First-principles data

Mg4ScRh5(110) (P4/mmm, tetragonal), 6.6 Å film
functional: DFT-HSE06
calculated band-gap energy: 0.0 eV

Sc2SiTe (R-3m, rhombohedral)
functional: DFT-HSE06
calculated band-gap energy: 0.0 eV